{"formula": "rutile titanium dioxide", "sg": "P4₂/mnm, No. 136", "case": "Pd atom occupying a Ti lattice site (Pd_Ti), charge -1, spin 1/2, about D2h symmetry, nucleus: Ti with 6 O at 1.87 to 2.00 Å, 3.58 Å from the atom with the most spin, mean of 4 alike", "xc": "DD-PBE0 on HSE06 geometries", "remark": "not checked against measurements", "quadrupole coupling eQVzz/h of ⁴⁷Ti [MHz]": -27.6}
{"formula": "wurtzite AlN", "sg": "P63mc", "case": "Ge on Al's site next to Ti on Al's site, charge -1, spin 1/2, about Cs symmetry, nucleus: Ti with 4 N at 1.88 to 2.20 Å and 1 Ge at 2.62 Å, part of the defect and with the most spin", "xc": "DD-PBE0 on HSE06 geometries", "remark": "not checked against measurements", "quadrupole coupling eQVzz/h of ⁴⁷Ti [MHz]": -19.4}